4H-silicon carbide, lithium-on-carbon substitution, 4H phase, k site of the C sublattice, net charge +3, off-center relaxation of Li to a vacancy–interstitial-type geometry, N_def = 1 x 10^20 cm^-3, no phonon scattering by free electrons or holes by r2SCAN + T-matrix and Boltzmann transport (remark: this method missed its lab check on dopants that give free carriers) => average phonon-defect scattering rate at 2 THz due to the mass difference only 0.0023 ns⁻¹, average phonon-defect scattering rate at 3 THz due to the mass difference only 0.011 ns⁻¹, average phonon-defect scattering rate at 4 THz due to the mass difference only 0.036 ns⁻¹, average phonon-defect scattering rate at 6 THz due to the mass difference only 0.19 ns⁻¹, average phonon-defect scattering rate at 8 THz due to the mass difference only 0.71 ns⁻¹, average phonon-defect scattering rate at 12 THz due to the mass difference only 1.4 ns⁻¹